monoclinic RbBa2P5O15 in Pc by r²SCAN → lattice constant a 8.716 Å, b-axis length 7.334 Å, lattice constant c 13.935 Å, angle β between lattice vectors a and c 128.48 °
1T-platinum disulfide by rev-vdW-DF2 → lattice constant a 3.587 Å, lattice constant c 4.915 Å [measured: a = 3.54, c = 5.02 Å (CdI2 type (C6))]